Crystal	Space group	System	Theory	Remark	Result
RuAl	Pm$\bar{3}$m	(4 3 $\bar{1}$) face, miscut from (110), without reconstruction	r2SCAN+rVV10 on rescaled PBEsol geometries	not checked against measurements; run without spin, though a magnetic state lies lower	surface formation energy 2.9 J/m2
m-HfO$_{2}$ (110) slab in vacuum (P21/c, 8 cation layers)	-	after adsorption of 5 H$_{2}$O per 38 Å² on each of the two surfaces	LDA on r2SCAN+rVV10 geometries	the same calculation in r2SCAN+rVV10 missed its lab check	surface formation energy (mean of both faces, relative to the crystal and free H2O at 0 K) -1.5 J/m2; mean H$_{2}$O uptake energy per molecule, relative to the adsorbate-free film (negative if downhill) -1.522 eV
m-ZrO$_{2}$ (011) slab in vacuum (P21/c, 8 cation layers)	-	both surfaces substituted, each with 1 × (3 O → 2 N) per 38 Å²	LDA on r2SCAN+rVV10 geometries	not checked against measurements	surface formation energy (mean of both faces, relative to the crystal and free NH3 and H2O at 0 K) 3.8 J/m2; E$_{form}$ referenced to monoclinic P21/c bulk and free molecular NH$_{3}$ and H$_{2}$O at 0 K 1119.6 meV per cation; total energy change from the clean film per replacement of 3 O by 2 N, with NH$_{3}$ uptake and H$_{2}$O release (exothermic if negative) 4.957 eV; abs(E$_{vac}$(top face) − E$_{vac}$(bottom face)) 0.00 eV
NiAl	Pm$\bar{3}$m	(401) surface, Al-terminated (100) vicinal, no reconstruction, lowest-energy step termination at mid-range μ in PBEsol, lowest CN = 8 (Al), Al step excess of −0.5 atoms per period over bulk and terrace contributions	r2SCAN+rVV10 on rescaled PBEsol geometries	not checked against measurements	surface formation energy (chemical potentials midway between the pure elements' limits) 2.3 J/m2